Simulation summary

Crystal, Symmetry, Case, Functional, Remark, Result
HfO2, Pca21, (Mg_Hf + La_Hf) complex, hybrid DFT (HSE06), -, metastable transition level above valence band (-1/-2) 1.92 eV; metastable transition level below conduction band (-1/-2) 4.16 eV; metastable transition level above valence band (-2/-3) 1.57 eV; metastable transition level below conduction band (-2/-3) 4.51 eV
ordered Hf0.5Zr0.5O2, Pc, "(Ta_Hf + Sc_Hf) complex, ordered alloy structure", DFT (r2SCAN), -, metastable transition level above valence band (-1/-2) 4.36 eV; metastable transition level above valence band (-2/-3) 4.50 eV
rutile TiO2, P42/mnm, (V_Ti + F_O) complex, hybrid DFT (HSE06), sensitive to the host's soft mode; F_O–v_Ti can rearrange into a lower defect, metastable transition level above valence band (-1/-2) 1.34 eV; metastable transition level below conduction band (-1/-2) 2.04 eV; metastable transition level above valence band (-2/-3) 0.28 eV; metastable transition level below conduction band (-2/-3) 3.11 eV
α-quartz GeO2, -, (V_O + Si_Ge) complex, hybrid DFT (HSE06), Si_Ge–v_O(+2) may not be converged, metastable transition level above valence band (+2/+1) 3.22 eV; metastable transition level below conduction band (+2/+1) 2.25 eV
Si, -, (H_i + P_Si) complex, DFT (r2SCAN), -, metastable transition level above valence band (+2/+1) 0.16 eV
α-SnO, -, (V_O + V_O) complex, DFT (r2SCAN), -, metastable transition level above valence band (+2/+1) 0.04 eV; metastable transition level above valence band (+1/0) 0.04 eV
wurtzite BeO, P63mc, (V_Be + F_O) complex, hybrid DFT (HSE06), -, metastable transition level above valence band (-2/-3) 8.37 eV; metastable transition level below conduction band (-2/-3) 1.21 eV
monoclinic ZrO2, P21/c, F on O's site next to N on O's site, hybrid DFT (HSE06), -, metastable transition level above valence band (+4/+3) 1.18 eV; metastable transition level below conduction band (+4/+3) 4.03 eV; metastable transition level above valence band (+3/+2) 1.73 eV; metastable transition level below conduction band (+3/+2) 3.47 eV; metastable transition level above valence band (+2/+1) 1.82 eV; metastable transition level below conduction band (+2/+1) 3.38 eV